DFT results

HSE06 run on tetragonal Al2SbAs [#115], hafnium replacing aluminum, an ordered alloy finished: distance from the Hf atom to its nearest neighbour, As (charge +1) = 2.61 Å, displacement of the Hf atom from the lattice site (charge +1) = 0.12 Å, distance from the Hf atom to its nearest neighbour, As (charge 0) = 2.60 Å, displacement of the Hf atom from the lattice site (charge 0) = 0.32 Å